Computed values

crystal & space group & case & theory & remark & result \\
\hline
La2Cu3ZnSn4 & P-4m2, no. 115 & -0.75% biaxial strain in the (001) plane & PET-OMat-S (machine-learned potential) & - & energy difference ΔE with respect to the unstrained lattice 0.586 meV/atom; average in-plane normal stress (+ tensile, − compressive) -0.571 GPa \\
CoPd5 & P-6m2 & +0.8% biaxial strain in the (0001) plane & EAM (force field) & - & average volume per atom 14.4 Å³/atom \\
Pt3PdSe8 & R-3m, no. 166 & - & BEEF-vdW & - & heat of formation -0.31 eV/atom \\
AsGaSe2Te & R3m, no. 160 & at 8 GPa & rev-vdW-DF2 & - & calculated band gap Eg 0.00 eV \\
HfAgGe2 & P4/nmm, no. 129 & - & r²SCAN & - & heat of formation -0.28 eV/atom \\
SnGeS3 & - & 2D slab, +2% biaxial strain in its plane & r²SCAN & - & mean distance to the closest neighbouring atom 2.293 angstrom; thickness between the outermost atoms 7.057 angstrom; smallest first-neighbour distance of sulfur 2.199 angstrom; longest S–neighbour distance in the first coordination sphere 2.246 angstrom \\
Fe2Pt5Zn & I4/mmm, no. 139 & spins ferromagnetic & PBEsol & - & average volume per atom 14.0 Å³/atom \\
Zr4PdPt3Ge4 & Pm, no. 6 & - & LDA (VWN) & doubtful: the average over energy may be far from the value at the Fermi level itself, and can even change the other way & average DOS within approximately ±0.4 eV of the Fermi level 0.309 states/eV per atom \\
Ca4Zn2Al & R-3m, no. 166 & - & PBEsol & - & average DOS within approximately ±0.2 eV of the Fermi level 0.734 states/eV per atom \\
C4Br4S3 & P-1 & +1.5% biaxial strain in the (010) plane, other dimensions held & DSH & - & calculated band gap Eg 4.16 eV \\
AuInSe2 & I-42d & - & r²SCAN & - & lowest zone-centre optic mode frequency (negative when imaginary) -27.36 cm-1 \\
SrPO3 & I4/mmm & - & revM06 & - & calculated band gap Eg 4.02 eV \\
WSTe & P2/m, no. 10 & - & rVV10 & - & average DOS within approximately ±0.2 eV of the Fermi level 0.393 states/eV per atom; Hill shear modulus 32.83 GPa; VRH Young's modulus 79.98 GPa; Voigt-Reuss-Hill Poisson ratio ν_VRH 0.218 \\
Hf4Nb4Mo & I4/mmm, no. 139 & on the lattice of Ta4Nb4Mo & PBEsol+DMFT & - & maximum PM-phase persistent d-shell moment 0.144 Bohr magnetons; largest instantaneous d-shell magnetic moment 1.739 Bohr magnetons; quasiparticle mass enhancement 1.071 \\
Zn3PbCd6S2Te8 & P1, no. 1 & - & PBE0 & - & calculated band gap Eg 2.00 eV \\
Ti2V2CN3 & Cmmm, no. 65 & - & LDA & doubtful: it includes the strain energy of another functional's geometry & heat of formation -1.74 eV/atom \\